| formula | symmetry | functional | remark | mixing energy relative to MgPd4Ag4 and MgNi4Ag4 in the I4/mmm structure [meV/atom] |
|---|---|---|---|---|
| Ag4Pd2Ni2Mg | Immm | r2SCAN | doubtful: the cells may be in different spin or electronic states, so their differences needn't come from the stated change | 24.6 |